{"compound": "the reaction CH2CNC* → CH2C* + CN* on Rh(111)", "method": "rev-vdW-DF2", "N-C separation at the saddle point for the dissociating bond [angstrom]": 1.85, "imaginary frequency of the transition state (magnitude, rigid slab) [cm-1]": 472, "transition-state net Bader charge of the adsorbate [e]": -0.65, "ZPE correction to the forward barrier [eV]": -0.06}
{"compound": "clean Ru(0001) surface", "system": "reaction Hf(NMe2)4 → C8H23HfN4* + H* (by C-H scission; Hf(NMe2)4 = tetrakis(dimethylamido)hafnium) at a full inhibitor layer of isopropanol (bound by iPrOH → C3H7O* + ½ H2; 3.8 per nm²), supercell area 1.57 nm², p_gas = 10 Pa", "method": "transition-state theory on r²SCAN+rVV10", "remark": "not checked against measurements; an unconfirmed saddle; assumes that the H is carried off; the inhibitors move aside, over an unknown barrier; with estimated vibrations", "log10 of net reaction events per site per second at 150 °C, disregarding competing reactions": -11.1, "log10 of net reaction events per site per second at 250 °C, disregarding competing reactions": -10.2, "log10 of net reaction events per site per second at 350 °C, disregarding competing reactions": -9.6}
{"compound": "one Sb atom on unsupported 1H-MoS2 monolayer with three S columns removed around a single ring", "method": "RPBE on r²SCAN+rVV10 geometries", "remark": "the same calculation in r2SCAN+rVV10 missed its lab check", "binding energy at the most stable site, relative to the free atom (positive = bound) [eV]": 3.66, "energy at the penetration transition state, referenced to the free atom [eV]": -1.43, "ΔE at the most stable site, relative to an adatom on the defect-free sheet [eV]": -3.86, "energy at the through-sheet saddle point with respect to an adatom on the defect-free sheet [eV]": -1.63}
{"compound": "a-SiO2 terminated by OH at an areal density of 4.1 nm⁻²", "system": "band of the antisymmetric C-H stretch of CH3 bonded to N (the lower in wavenumber of 2 such; 4 modes per cell) at the reacting site before the step O-H* + O-Hf(C5H5)(NMe2)2* → (O)2Hf(C5H5)(NMe2)* + HNMe2 (earlier: HfCp(NMe2)3 binds at O-H and loses NMe2 as HNMe2), 1.5 nm² per periodic cell", "method": "PBEsol", "remark": "such values missed their lab check in r2SCAN+rVV10; one small patch, and a learned potential made the glass", "intensity-weighted band centre (harmonic) [cm-1]": 2941}
{"compound": "the reaction N2* → 2 N* on Sc/Si-terminated ScSi(010) (axes c < a < b)", "method": "harmonic transition-state theory on rev-vdW-DF2", "remark": "this method missed its lab check on barriers; a lower minimum than the products' lies just after the saddle; an earlier saddle may be higher; no saddle was found on the path", "base-10 logarithm of the per-site reverse rate constant in s⁻¹ at 300 °C and unit coverages": 3.7}
{"compound": "one Hf atom on free-standing graphene with a six-atom hole (one ring) whose 6 rim atoms are replaced by N", "system": "where it lands", "method": "r²SCAN+rVV10", "remark": "this method missed its lab check", "d⊥ from the sheet mid-plane [angstrom]": 0.00}
{"compound": "the gas-phase ion-pair formation e⁻ + SiH2(SiMe3) → SiH(SiMe3)⁺ + H⁻ + e⁻", "method": "PBE0-D3(BJ)//ωB97X-D3(BJ)", "remark": "not checked against measurements", "thermochemical onset at 0 K [eV]": 9.83}
{"compound": "zinc-blende GaAs", "space_group": "F-43m", "system": "interstitial O, charge 0, atom: O with 1 As at 1.76 Å and 1 Ga at 1.83 Å, part of the defect", "method": "r²SCAN ΔSCF", "remark": "such values missed their lab check; one k-point can split like atoms by about 0.3 eV", "ΔEB(O 1s) relative to O_As (q = +1) [eV]": -1.02, "initial-state O 1s binding-energy shift with respect to the O_As defect with charge +1 [eV]": -1.49, "final-state screening term in ΔEB(O 1s) relative to O_As(q = +1) [eV]": 0.47}
{"compound": "monoclinic HfO2", "space_group": "P21/c", "system": "Si on Hf's site next to Zr on Hf's site, charge 0, C1 symmetry, local vibrational mode: the 2nd highest of 2, mainly a stretch of O-Si", "method": "r2SCAN", "remark": "the structure may be metastable in r2SCAN; may lie within the host's longitudinal optical band", "modal KE fraction (O neighbour, 1.66 Å from defect Si)": 0.58, "fraction of the mode's kinetic energy localized on the defect's Si atom": 0.24, "modal KE fraction (O neighbour, 1.72 Å from defect Si)": 0.04}
{"compound": "Al2O3(0001) (α phase, clean surface)", "system": "etch step SF4(g) → F (on 1 Al) + SF3 (near the surface, with no covalent bond to it), where the SF3 is held as a cation (SF4 breaking its S-F bond), A_cell = 1.37 nm²", "method": "r²SCAN+rVV10", "remark": "so low a frequency is only rough", "ν_imag(TS) (lower bound) [cm-1]": 133}
{"compound": "reduced-density amorphous InGaZnO4 (ρ = 5.24 g cm⁻³)", "system": "Ga atom (with a share of the trapped electrons; neighbours O at 1.86, 1.87 and 1.92 Å; nearest metal Ga at 2.44 Å; 1.45 Å from the defect) at an O vacancy (charge 0; the missing O was bonded to 2 Ga and 1 Zn; nearest metals Ga at 1.5 Å, Ga at 1.6 Å, Zn at 1.9 Å, Zn at 3.1 Å and Ga at 3.7 Å)", "method": "r2SCAN", "remark": "a learned potential made the glass", "change in s-orbital occupation in the atomic sphere relative to the same atom in the defect-free structure": 0.07}
{"compound": "amorphous In-Ga-Zn oxide (In:Ga:Zn = 1:2:1)", "system": "O atom (neighbours Zn at 1.91 Å (which has 4 O), Zn at 1.92 Å (4 O), In at 2.19 Å (4 O), Zn at 2.25 Å (4 O); 2.25 Å from the defect) at an O vacancy holding one H (charge +1; as H on metal; the missing O was bonded to 1 In, 1 Ga and 1 Zn; nearest metals Ga at 1.8 Å, In at 2.1 Å, Zn at 2.5 Å, Ga at 2.8 Å and Zn at 3.4 Å)", "method": "HSE06 ΔSCF on r²SCAN geometries", "remark": "not checked against measurements; a learned potential made the glass; without the cell's charged background, about 0.2 eV higher per unit of positive charge", "ΔEB(O 1s) with respect to the pristine-film O average [eV]": -0.14}
{"compound": "B–O bond scission via acidic hydrolysis with H3O⁺(aq) in the B(OH)2–OSi(OH)3 cluster model of borosilicate glass", "system": "1 M etchant, 3 more waters treated explicitly, associative channel, distinct from the lowest-lying path found", "method": "ωB97M-V/SMD//B3LYP-D4", "remark": "this method missed its lab check; probably too high, as the hydronium must stay beside the bond", "effective activation Gibbs energy at 25 °C (maximum rise above the lowest preceding minimum, reactants included) [kJ mol⁻¹]": 77.2}
{"compound": "tetragonal (P42/nmc) Hf0.5Zr0.5O2 with La on 12.5% of the cation sites, Ge on 6.25% of the cation sites and compensating vacancies on 3.12% of the O sites", "system": "stress-free, one quasi-random Hf13Zr13La4Ge2O62 cell", "method": "HSE06", "remark": "not checked against measurements; the tetragonal cell is distorted, and is tetragonal only on average", "⟨ε∞⟩": 4.42}
{"compound": "beta-Si3N4", "system": "boron incorporated on the silicon sublattice complexed with boron incorporated on the silicon sublattice, most stable configuration of each charge state", "method": "DD-r²SCAN", "remark": "the pair may not be bound; its two charges lie on unlike sites or axes; not checked against measurements", "transition level ε(−2/−1) measured from the VBM [eV]": 2.56, "pressure derivative of the (-1/-2) level position above the valence-band maximum [meV/GPa]": -2, "linear pressure coefficient of E_CBM − ε(-1/-2) [meV/GPa]": 16}
{"compound": "C", "space_group": "Fd-3m, No. 227", "system": "carbon self-interstitial, charge +1, spin 1/2, about D2 symmetry, nucleus: C with 3 C at 1.28 to 1.41 Å, part of the defect and with the most spin, mean of 2 alike", "method": "r²SCAN on HSE06 geometries", "∫(ρ↑ − ρ↓) dV over the atom's Voronoi cell [electrons]": 0.374}
{"compound": "asymmetric 43.2° grain boundary (5 -8 4)/(-10 -2 1) (Σ35) in CsCl-type IrAl", "method": "PBEsol + Landauer transport", "remark": "the same calculation in r2SCAN missed its lab check on pure metals' clean boundaries; a form of nearly equal energy has another resistance; may not be converged", "Sharvin-corrected specific resistance [fΩ m²]": 6.72, "mean electron reflection probability for incidence from the (5 -8 4) grain [%]": 68.3, "mean electron reflection probability for incidence from the (-10 -2 1) grain [%]": 69.6, "Landauer G/A [×10¹⁵ S/m²]": 0.1026}
{"compound": "proton bound to O at the head-to-tail 90° domain wall on (101) in tetragonal PbTiO3", "system": "defect of charge +1 located at (0.5, 0.5, 0) in the paraelectric parent cell, one per 89 Å² of wall area", "method": "PBEsol on r²SCAN+rVV10 geometries", "remark": "not checked against measurements; a lower bound", "barrier to domain-wall motion in the defect-free reference, same wall area [eV]": 0.047}
{"compound": "reaction MoO2Cl2(g) + 3 SiH3CH3(g) → MoSi2(s) + SiCl2(g) + 2 CO(g) + 15/2 H2(g) + CH3(g)", "method": "r²SCAN+rVV10//rev-vdW-DF2", "remark": "this method missed its lab check, putting depositions too far uphill", "electronic reaction energy ΔEr [eV]": 6.27, "free energy of reaction, ΔGr, at 200 °C and a partial pressure of 1 bar for each gas [eV]": 1.08, "free energy of reaction, ΔGr, at 300 °C and a partial pressure of 1 bar for each gas [eV]": 0.19, "free energy of reaction, ΔGr, at 400 °C and a partial pressure of 1 bar for each gas [eV]": -0.71}
{"compound": "AlRu", "space_group": "Pm-3m, No. 221", "system": "ruthenium-site vacancy", "method": "r²SCAN + dilute-defect thermodynamics with r²SCAN vibrations", "remark": "this method missed its lab check on diffusion in compounds; uses lower magnetic states in which it wasn't relaxed", "log10 of the equilibrium defect concentration per lattice site at 400 °C in the stoichiometric crystal": -10.9, "log₁₀ of the thermal-equilibrium defect concentration per lattice site at 400 °C for an 0.2 at.% Al excess": -8.9, "log₁₀ of the thermal-equilibrium defect concentration per lattice site at 400 °C for an 0.2 at.% Ru excess": -12.8}
{"compound": "adsorbed Br atom on the bare (110) surface of NiAl", "system": "θ = 1.08 nm⁻²", "method": "r²SCAN+rVV10", "d_min(Br_ads-Ni_surf) [angstrom]": 2.55, "d_min(Br_ads-Al_surf) [angstrom]": 2.53}
{"compound": "Ru at the Σ7 (321)[-111] symmetric tilt grain boundary in bcc Mo", "system": "substituting for Mo 1.8 Å from the boundary plane, one solute atom per 0.93 nm²", "method": "r2SCAN", "remark": "this method missed its lab check", "energy of the segregated solute minus that of the solute on a substitutional site in bulk Mo [eV]": -0.73}
{"compound": "bulk In2O3 crystal", "space_group": "Ia-3", "system": "etch reaction 1/2 In2O3(s) + 3 HCl(g) + CH3CN(g) → InCl3(CH3CN)(g) + 1.5 H2O(g)", "method": "rev-vdW-DF2//r²SCAN+rVV10", "remark": "only r2SCAN+rVV10 has a lab check's verdict; the last uptake includes an O atom's return to its site", "overall reaction energy, normalised to the number of atoms removed [eV]": -1.17}
{"compound": "SiHN(C(CH3)(NCH(CH3)2))(CH(CH3)2)* → SiN(C(CH3)(NCH(CH3)2))(CH(CH3)2)* + H* on the Co/Si-terminated CoSi(100) surface", "method": "rev-vdW-DF2", "remark": "this method missed its lab check", "barrier height from the adsorbed reactant to the transition state [eV]": 0.42}
{"compound": "wurtzite GaN:Sc with 16.7% cation substitution and Sc columns running along the c axis", "system": "fully relaxed Ga40Sc8N48 supercell", "method": "PBEsol", "a-axis lattice parameter [angstrom]": 3.240, "lattice parameter c [angstrom]": 5.194}
{"compound": "the reaction COH* → CO* + H* on W(110)", "method": "harmonic transition-state theory on RPBE//rev-vdW-DF2", "log10(k1/s⁻¹), forward step, T = 200 °C": 3.2, "log10(k1/s⁻¹), forward step, T = 300 °C": 4.9, "log10(k1/s⁻¹), forward step, T = 400 °C": 6.1, "base-10 logarithm of the per-site reverse rate constant in s⁻¹ at 300 °C and unit coverages": -1.5}
{"compound": "gaseous Ru(CO)(PMe3)⁺", "system": "cation of: carbonyl(trimethylphosphine)ruthenium", "method": "ωB97M-V//ωB97X-D3(BJ)", "GS spin multiplicity": 2}
{"compound": "antipolar orthorhombic Hf0.5Zr0.5O2 (space group Pbca) with substitutional scandium at 6.25% of cation sites, charge-compensating vacancies at 1.56% of O sites and uncompensated vacancies at another 3.12% of O sites", "system": "cell and ions relaxed to zero stress, single Hf15Zr15Sc2O61 SQS cell", "method": "HSE06 on r²SCAN+rVV10 geometries", "remark": "not checked against measurements", "ΔE vs. Pca2_1 [meV per formula unit]": -5.8}
{"compound": "conversion of adsorbed C2H5 and adsorbed oxygen into adsorbed CH3CH and adsorbed OH on Ir(111)", "method": "harmonic transition-state theory on rev-vdW-DF2", "remark": "this method missed its lab check on barriers", "common logarithm of the rate constant of the forward reaction in s⁻¹ per site, at 200 °C and unit coverages": 1.8, "common logarithm of the rate constant of the forward reaction in s⁻¹ per site, at 300 °C and unit coverages": 3.7, "common logarithm of the rate constant of the forward reaction in s⁻¹ per site, at 400 °C and unit coverages": 5.1, "base-10 logarithm of the per-site reverse rate constant in s⁻¹ at 300 °C and unit coverages": 4.5}
{"compound": "formation of SiH3SiH2* and HCl* from Si2H6* and Cl* on Ni-terminated δ-Ni2Si(100), axes chosen so that b < a < c", "method": "rev-vdW-DF2", "Si-H separation at the saddle point for the dissociating bond [angstrom]": 2.48, "H···Cl distance in the TS geometry (bond making) [angstrom]": 1.52, "imaginary frequency of the transition state (magnitude, rigid slab) [cm-1]": 539, "transition-state net Bader charge of the adsorbate [e]": -0.07, "ZPE correction to the forward barrier [eV]": -0.09}
{"compound": "aqueous conversion of [Cd(C2H3N3)(H2O)5]²⁺ (octahedral, singlet, ligand bound by 1 ring N, protonated at ring N) to [Cd(C2H3N3)(H2O)4]²⁺ (trigonal bipyramidal, singlet, ligand bound by 1 ring N, protonated at ring N)", "system": "balanced by liquid water; ligand, in any protonation state: 1,2,4-triazole", "method": "PBE0-D3(BJ)/SMD//B3LYP-D4 with no outer waters", "remark": "not checked against measurements", "standard Gibbs free energy change at 25 °C [kJ mol⁻¹]": 3.4}
{"compound": "post-reaction complex of the ligand exchange MoOCl4 + Zn(C2H5)2 → MoO(C2H5)Cl3 + Zn(C2H5)Cl in the gas phase", "system": "S = 0", "method": "ωB97X-V", "d(Zn–Cl) for the bond formed by the reaction [angstrom]": 2.30, "Mayer bond index of the Zn-Cl bond that the reaction creates": 0.56}